Calculated properties

r2SCAN meta-GGA predicts that H_i in a-InGaZnO4 (quench rate 3 K/ps) (EF − E_CBM = 0, Δμ = 0 with respect to ½H2) (remark: a learned potential made the glass; not checked against measurements) has a sample-to-sample standard deviation of the lowest-energy-site formation energy, charge state +1 of 0.13 eV and a SD over samples of E_f at the most stable site (q = -1, hydride only at q = -1) of 0.16 eV.
HISS gives oxygen vacancy in amorphous Ga–Zn–O (Ga:Zn = 1:5) (EF − E_CBM = 0, Δμ = 0 with respect to ½O2) (remark: a learned potential made the glass; not checked against measurements) a sample-to-sample standard deviation of the lowest-energy-site formation energy, charge state +2 of 0.35 eV and a sample-to-sample standard deviation of the lowest-energy-site formation energy, charge state 0 of 0.24 eV.
HSE06 (relaxed in HSE06) predicts that an O vacancy in amorphous Ga-Zn oxide (Ga:Zn = 1:2) (Fermi level at the conduction band minimum, against ½O2) (remark: a learned potential made the glass; not checked against measurements) has a sample-to-sample standard deviation of the lowest-energy-site formation energy, charge state +2 of 0.29 eV and a sample-to-sample standard deviation of the lowest-energy-site formation energy, charge state 0 of 0.10 eV.
HSE06 hybrid DFT gives H at an interstitial site in amorphous In-Zn oxide (In:Zn = 1:5 at. ratio) (EF − E_CBM = 0, Δμ = 0 with respect to ½H2) (remark: a learned potential made the glass; not checked against measurements) a sample-to-sample standard deviation of the lowest-energy-site formation energy, charge state +1 of 0.11 eV and a SD over samples of E_f at the most stable site (q = -1, hydride only at q = -1) of 0.31 eV.
HISS predicts that V_O in amorphous In-Ga-Zn-O (In:Ga:Zn = 10:1:1 at. ratio) (EF − E_CBM = 0, Δμ = 0 with respect to ½O2) (remark: a learned potential made the glass; not checked against measurements) has a sample-to-sample standard deviation of the lowest-energy-site formation energy, charge state +2 of 0.24 eV and a sample-to-sample standard deviation of the lowest-energy-site formation energy, charge state 0 of 0.33 eV.
DD-PBE0 gives oxygen vacancy in amorphous Ga–Zn–O (Ga:Zn = 1:1) (EF − E_CBM = 0, Δμ = 0 with respect to ½O2) (remark: a learned potential made the glass; not checked against measurements) a sample-to-sample standard deviation of the lowest-energy-site formation energy, charge state +2 of 0.31 eV and a sample-to-sample standard deviation of the lowest-energy-site formation energy, charge state 0 of 0.10 eV.
r2SCAN meta-GGA gives hydrogen interstitial (H_i) in a-In-Ga-Zn-O with In:Ga:Zn = 2:1:1 (EF − E_CBM = 0, Δμ = 0 with respect to ½H2) (remark: a learned potential made the glass; not checked against measurements) a sample-to-sample standard deviation of the lowest-energy-site formation energy, charge state +1 of 0.14 eV and a SD over samples of E_f at the most stable site (q = -1, hydride only at q = -1) of 0.16 eV.